Formula & Functional & Remark & Result \\
\hline
Ga0.0625Al0.9375As–Ge0.96875Si0.03125 heterointerface on a (110) GaAs substrate & HSE06+SOC & - & VBO (Ga0.0625Al0.9375As relative to Ge0.96875Si0.03125) -1.195 eV; calculated band gap of Ga0.0625Al0.9375As 1.964 eV; calculated band gap of Ge0.96875Si0.03125 0.720 eV \\
β-Ga1.75In0.25O3–β-Ga1.75Al0.25O3 heterointerface on a (−201) β-Ga2O3 substrate & a dielectric-dependent hybrid+SOC & this method failed a lab check: barrier for holes & VBO (β-Ga1.75In0.25O3 relative to β-Ga1.75Al0.25O3) 0.167 eV \\
Hg0.5Mg0.5S/GaAs0.5P0.5 on Ge(110) & HSE06+SOC & - & VBO (Hg0.5Mg0.5S relative to GaAs0.5P0.5) -1.136 eV; calculated band gap of Hg0.5Mg0.5S 2.008 eV; calculated band gap of GaAs0.5P0.5 1.643 eV \\
NaNbO3–NaSbO3 heterointerface on a (001) NaNbO3 substrate & a dielectric-dependent hybrid+SOC & - & VBO (NaNbO3 relative to NaSbO3) 0.619 eV; calculated band gap of NaNbO3 3.531 eV; calculated band gap of NaSbO3 3.483 eV \\
β-Al0.75In0.5Ga0.75O3–β-Ga1.5In0.5O3 heterointerface on a (010) β-Al0.75In0.5Ga0.75O3 substrate & a dielectric-dependent hybrid+SOC & this method failed a lab check: barrier for holes & VBO (β-Al0.75In0.5Ga0.75O3 relative to β-Ga1.5In0.5O3) -0.029 eV \\
Bi0.5La0.5LuO3–PbHfO3 heterointerface on a (001) PbHfO3 substrate & a dielectric-dependent hybrid+SOC & - & VBO (Bi0.5La0.5LuO3 relative to PbHfO3) 0.134 eV; calculated band gap of Bi0.5La0.5LuO3 3.940 eV; calculated band gap of PbHfO3 3.484 eV \\
ZnTe0.3125Se0.6875–In0.3125Al0.3125Ga0.375As0.3125P0.25Sb0.4375 heterointerface on a (110) InP substrate & HSE06+SOC & - & VBO (ZnTe0.3125Se0.6875 relative to In0.3125Al0.3125Ga0.375As0.3125P0.25Sb0.4375) -0.747 eV; calculated band gap of ZnTe0.3125Se0.6875 1.696 eV; calculated band gap of In0.3125Al0.3125Ga0.375As0.3125P0.25Sb0.4375 1.080 eV \\
β-Ga1.25Al0.75O3–β-Ga0.5Al1.5O3 heterointerface on a (001) β-Ga0.5Al1.5O3 substrate & a dielectric-dependent hybrid+SOC & this method failed a lab check: barrier for holes & VBO (β-Ga1.25Al0.75O3 relative to β-Ga0.5Al1.5O3) 0.189 eV \\